Task: estimate the HSE06 result for a neutral vacancy on the zinc sublattice (12-fold site) in Mg₇YZn₅ [Cm, #8] (26 atoms per supercell).
Answer: density of states within about 0.4 eV of the Fermi level 0.346 states/eV per atom

Task: estimate the r2SCAN+SOC result for a neutral vacancy on the gold sublattice (next to 9 Au and 1 Cu) in SrAu₁₁Cu [P1̄, #2] (26 atoms per supercell) (remark: doubtful).
Answer: density of states within about 0.4 eV of the Fermi level 0.267 states/eV per atom

Q: What does r2SCAN+SOC give for W₇MoN₈ [P2, #3]?
A: The density of states within about 0.4 eV of the Fermi level is 0.514 states/eV per atom.

Task: estimate the HSE06 result for magnesium-site tin (site 2 of 3) in Mg₇In [P6̄m2, #187] (doped with 4.76% tin).
Answer: density of states within about 0.4 eV of the Fermi level 0.369 states/eV per atom